Simulation summary

Within PET-MAD-S 1.6 (machine-learned potential), Ba<sub>2</sub>Cd<sub>2</sub>In (No. 71) is found to have a wavenumber of the lowest-lying optical phonon at the Brillouin zone centre (negative if imaginary) of 52.34 1/cm. Within PET-OMat-S (machine-learned potential), Sc2In2Y3N7 (R3m) is found to have a wavenumber of the lowest-lying optical phonon at the Brillouin zone centre (negative if imaginary) of 56.02 1/cm, a lattice thermal conductivity at room temperature, averaged over x, y and z of 5.655 W/(m K), a κ<sub>L</sub> perpendicular to c at room temperature of 6.711 W/(m K), a c-axis component of the lattice thermal conductivity tensor at room temperature of 3.541 W/(m K) and an average κ<sub>L</sub> at room temperature (isotopically pure) of 5.657 W/(m K). Within HSE06, Na<sub>2</sub>HfTeO<sub>6</sub> (No. 148) is found to have a wavenumber of the lowest-lying optical phonon at the Brillouin zone centre (negative if imaginary) of 80.98 1/cm. Within PBEsol, AgTi<sub>4</sub> (No. 139) ([100], [001] shear strain component = +4.5%) is found to have a wavenumber of the lowest-lying optical phonon at the Brillouin zone centre (negative if imaginary) of 92.15 1/cm. In<sub>2</sub>Al<sub>2</sub>N<sub>3</sub>As (No. 6) (under biaxial strain of -2% in the (001) plane) was studied in PBEsol, where its wavenumber of the lowest-lying optical phonon at the Brillouin zone centre (negative if imaginary) equals 54.27 1/cm. Within PET-MAD-S 1.6 (machine-learned potential), K2CdSiTe4 (I-42m) is found to have a wavenumber of the lowest-lying optical phonon at the Brillouin zone centre (negative if imaginary) of 45.18 1/cm. In<sub>5</sub>GaSe<sub>3</sub>S<sub>3</sub> (No. 156) (under biaxial strain of +0.75% in the (0001) plane) was studied in HSE06+D3(BJ), where its wavenumber of the lowest-lying optical phonon at the Brillouin zone centre (negative if imaginary) equals 19.24 1/cm. Within r²SCAN, ScIrGa2 (Cmcm) (+1.5% uniaxial strain along [010]) is found to have a wavenumber of the lowest-lying optical phonon at the Brillouin zone centre (negative if imaginary) of 64.88 1/cm. Within HSE06, ZnMoO4 (P2/c) (-1.5% biaxial strain in the (100) plane) is found to have a wavenumber of the lowest-lying optical phonon at the Brillouin zone centre (negative if imaginary) of 88.60 1/cm. Sr<sub>2</sub>BiSb<sub>2</sub> (No. 71) was studied in PBEsol, where its wavenumber of the lowest-lying optical phonon at the Brillouin zone centre (negative if imaginary) equals 53.17 1/cm. Within r²SCAN, Ba<sub>5</sub>SSe<sub>4</sub> (No. 71) (+0.8% strain applied along the [010] axis) is found to have a wavenumber of the lowest-lying optical phonon at the Brillouin zone centre (negative if imaginary) of 50.88 1/cm, an orientationally averaged electronic relative permittivity ε<sub>r</sub>,∞ of 4.668 and a n<sub>∞</sub> (orientational average) of 2.160. Cs<sub>2</sub>AuAs (No. 63) (under biaxial strain of -0.75% in the (001) plane) was studied in PBEsol, where its wavenumber of the lowest-lying optical phonon at the Brillouin zone centre (negative if imaginary) equals 32.22 1/cm. laitakarite (Bi<sub>4</sub>Se<sub>3</sub>) (No. 166) (under biaxial strain of +3% in the (0001) plane) was studied in vdW-DF3-opt1, where its wavenumber of the lowest-lying optical phonon at the Brillouin zone centre (negative if imaginary) equals 27.25 1/cm. Ba2Sc2O5 (P4/mmm) (at 3 GPa) was studied in rigid-ion Morse (force field), where its wavenumber of the lowest-lying optical phonon at the Brillouin zone centre (negative if imaginary) equals 87.64 1/cm. Within PBEsol+D3(BJ), BrF<sub>5</sub> (bromine pentafluoride) (No. 36) is found to have a wavenumber of the lowest-lying optical phonon at the Brillouin zone centre (negative if imaginary) of -58.26 1/cm. Within HSE06, Rb<sub>4</sub>ZnP<sub>2</sub> (No. 166) is found to have a wavenumber of the lowest-lying optical phonon at the Brillouin zone centre (negative if imaginary) of 39.11 1/cm. PtFe<sub>2</sub> (No. 225) was studied in MACE-MPA-0 (machine-learned potential), where its wavenumber of the lowest-lying optical phonon at the Brillouin zone centre (negative if imaginary) equals 191.2 1/cm. Within PET-OMat-S (machine-learned potential), VRuCuAu (Pmmm) is found to have a wavenumber of the lowest-lying optical phonon at the Brillouin zone centre (negative if imaginary) of 51.22 1/cm. T′-lanthanum cuprate (No. 139) (under biaxial strain of -2.25% in the (100) plane) was studied in r²SCAN, where its wavenumber of the lowest-lying optical phonon at the Brillouin zone centre (negative if imaginary) equals 130.0 1/cm. Within HSE12s, HfPtPd2 (P4/mmm) is found to have a wavenumber of the lowest-lying optical phonon at the Brillouin zone centre (negative if imaginary) of 99.66 1/cm. Hf2TiSe6 (R-3) (+3% biaxial strain in the (0001) plane) was studied in rVV10, where its wavenumber of the lowest-lying optical phonon at the Brillouin zone centre (negative if imaginary) equals 29.12 1/cm. Within r²SCAN, Hf<sub>2</sub>PdSb<sub>3</sub> (No. 115) is found to have a wavenumber of the lowest-lying optical phonon at the Brillouin zone centre (negative if imaginary) of 52.97 1/cm. Mg<sub>2</sub>Hg<sub>2</sub>STe<sub>3</sub> (No. 25) was studied in PBEsol, where its wavenumber of the lowest-lying optical phonon at the Brillouin zone centre (negative if imaginary) equals 21.47 1/cm. LaIrH6 (R-3m) was studied in vdW-DF-cx, where its wavenumber of the lowest-lying optical phonon at the Brillouin zone centre (negative if imaginary) equals 85.86 1/cm.